When InBiF6 in R-3 is calculated with r2SCAN, the band-gap shift per unit pressure is 78.4 meV/GPa, the calculated derivative of the band gap with respect to ln V is -0.52 eV, the calculated a_V (lowest direct gap) is 0.05 eV and the K is 6.6 GPa.

When RbCr2PaO8 in C2/m is calculated with r2SCAN, the absolute value of the spin moment μ_S at the Cr site (SOC included) is 0.70 μB and the total spin magnetization with SOC is 2.00 μB per formula unit.